When MgYAl (10$\bar{1}$0) [P6$_{3}$/mmc, hexagonal] (17.4-Å-thick slab) is calculated with SOGGA, the N(E) within ~0.2 eV of E$_{F}$ is 0.658 states/eV per atom. We ran PBEsol+D3 on a sheet of AuF2 [Cmce] (4 layers) (remark: doubtful: the k-mesh, or the interpolation on it, may be too coarse) and found that its N(E) within ~0.2 eV of E$_{F}$ is 0.409 states/eV per atom. We ran DFT-r2SCAN on V$_{6}$Fe$_{7}$ (10$\bar{1}$1) [R$\bar{3}$m, rhombohedral] (3.9-Å-thick slab) (remark: doubtful) and found that its N(E) within ~0.2 eV of E$_{F}$ is 0.751 states/eV per atom, its spin polarization ratio near the Fermi energy is -17.81 % and its largest atomic spin magnetic moment is 3.085 μB. When Ca$_{2}$AuGa (110) [P4/mmm, tetragonal] (5.0-Å-thick slab) is calculated with HISS+SOC (remark: doubtful), the N(E) within ~0.2 eV of E$_{F}$ is 0.330 states/eV per atom. When Pt$_{7}$Ag$_{2}$ (0001) [P$\bar{3}$1m, trigonal] (6.9-Å-thick slab) is calculated with SCAN+rVV10 (remark: doubtful), the N(E) within ~0.2 eV of E$_{F}$ is 1.335 states/eV per atom. When SrPtAuAl5 [Imm2] is calculated with vdW-DF2, the N(E) within ~0.2 eV of E$_{F}$ is 0.257 states/eV per atom. We ran BEEF-vdW on the silver copper tin selenide Ag2CuSnSe4 [I-42m, #121] and found that its N(E) within ~0.2 eV of E$_{F}$ is 0.566 states/eV per atom. We ran DFT-r2SCAN on BaZnGa [P63/mmc] and found that its N(E) within ~0.2 eV of E$_{F}$ is 0.805 states/eV per atom. We ran DFT-r2SCAN on V$_{3}$WCr (001) [C2/m, monoclinic] (5.8-Å-thick slab) and found that its N(E) within ~0.2 eV of E$_{F}$ is 1.099 states/eV per atom. We ran DFT-r2SCAN on FeCo$_{2}$Ni$_{2}$ [R$\bar{3}$m, rhombohedral] and found that its N(E) within ~0.2 eV of E$_{F}$ is 0.804 states/eV per atom, its spin polarization ratio near the Fermi energy is -67.04 %, its Hill-averaged shear modulus G$_{H}$ is 92.39 GPa, its VRH Young's modulus is 242.0 GPa, its stiffness matrix element C11 is 377.3 GPa and its stiffness matrix element C12 is 145.1 GPa. When MgIrZn (110) [I4mm, tetragonal] (17.8-Å-thick slab) is calculated with MS-B86bl, the N(E) within ~0.2 eV of E$_{F}$ is 0.395 states/eV per atom. When SrAu$_{2}$AgGe (100) [Imm2, orthorhombic] (8.8-Å-thick slab) is calculated with DFT-PBEsol, the N(E) within ~0.2 eV of E$_{F}$ is 0.388 states/eV per atom. We ran DFT-r2SCAN on Zr$_{6}$MoAg (100) [C2/m, monoclinic] (7.0-Å-thick slab) and found that its N(E) within ~0.2 eV of E$_{F}$ is 1.078 states/eV per atom. We ran rev-vdW-DF2 on TiNb$_{3}$ [Fm$\bar{3}$m, cubic] and found that its N(E) within ~0.2 eV of E$_{F}$ is 1.799 states/eV per atom and its average Fermi velocity is 4.052 10⁵ m/s. We ran DFT-HSE06 on a (100) slab of YbCuSb$_{2}$ (about 13 Å thick, with yttrium in place of the outermost ytterbium) and found that its N(E) within ~0.2 eV of E$_{F}$ is 0.309 states/eV per atom. We ran LDA+SOC on the (010) surface of NbW [Cmmm] (9.1 Å film) and found that its N(E) within ~0.2 eV of E$_{F}$ is 0.881 states/eV per atom. We ran DFT-r2SCAN on a (110) slab of HfTiNbSn (about 12 Å thick, with indium in place of the outermost tin) and found that its N(E) within ~0.2 eV of E$_{F}$ is 0.983 states/eV per atom. We ran r²SCAN+SOC on Ta$_{2}$Mo$_{3}$ (0001) [R$\bar{3}$m, rhombohedral] (13.9-Å-thick slab) and found that its N(E) within ~0.2 eV of E$_{F}$ is 0.718 states/eV per atom. We ran DFT-r2SCAN on a (110) slab of V$_{2}$Ga (ca. 11 Å thick) and found that its N(E) within ~0.2 eV of E$_{F}$ is 0.648 states/eV per atom, its spin polarization ratio near the Fermi energy is 8.72 % and its largest atomic spin magnetic moment is 1.557 μB. We ran DFT-HSE06 on TiVSi$_{4}$ (001) [C2/m, monoclinic] (14.2-Å-thick slab) and found that its N(E) within ~0.2 eV of E$_{F}$ is 0.304 states/eV per atom. When MgTi$_{4}$N$_{5}$ (010) [Immm, orthorhombic] (4.2-Å-thick slab) is calculated with DFT-PBEsol, the N(E) within ~0.2 eV of E$_{F}$ is 0.303 states/eV per atom. We ran PBEsol+U on SmRh$_{2}$Ge$_{2}$ [I4/mmm, tetragonal] and found that its N(E) within ~0.2 eV of E$_{F}$ is 0.450 states/eV per atom, its spin polarization ratio near the Fermi energy is 28.66 % and its largest atomic spin magnetic moment is 5.661 μB. When CrP2 [C2/m] is calculated with DFT-PBEsol, the N(E) within ~0.2 eV of E$_{F}$ is 0.225 states/eV per atom. When CoAg$_{2}$Cu$_{3}$ (11$\bar{2}$0) [P$\bar{3}$m1, trigonal] (8.0-Å-thick slab) is calculated with DFT-HSE06 (remark: doubtful: the cells may be in different spin or electronic states, so their differences needn't come from the stated change), the N(E) within ~0.2 eV of E$_{F}$ is 0.300 states/eV per atom, the spin polarization ratio near the Fermi energy is -0.95 % and the largest atomic spin magnetic moment is 2.073 μB.